DFT results

Q: What does HSE give for Fe5Ir in Cmmm?
A: The electronic density of states near the Fermi level (within about 0.2 eV) is 0.308 states/eV per atom, the spin polarization near E_F is -27.62 % and the maximum atom-resolved spin moment is 3.200 μ_B.

Q: What does optB88-vdW give for Al2W in Cmcm?
A: The min. optical phonon freq. at Γ (imag. as negative) is 117.6 1/cm.

Q: What does DFT-LDA give for In3Al3Co4Mn2 in I4/mmm?
A: The electronic density of states near the Fermi level (within about 0.4 eV) is 0.737 states/eV per atom, the spin polarization near E_F is -11.82 % and the maximum atom-resolved spin moment is 2.723 μ_B.

Q: What does MACE-MPA-0 (machine-learned potential) give for IrAl2 in Immm?
A: The min. optical phonon freq. at Γ (imag. as negative) is 155.7 1/cm.